At the r2SCAN+rVV10 level, the band of the rock of CH3 bonded to Si (the highest in wavenumber of 3 such; 3 modes per cell) at the reacting site after the step N-H* + SiMe3(NMe2) → N-SiMe3* + HNMe2 on NH$_2$/H-terminated Si(100)-(2×1) (one of each per dimer, all NH$_2$ on the same side of the dimer row) (slab model with a cell area of 1.2 nm²) (remark: the product may have lower forms) shows a harmonic wavenumber (intensity-weighted mean) of 848 cm-1 and a harmonic wavenumber with D in place of H of 737 cm-1.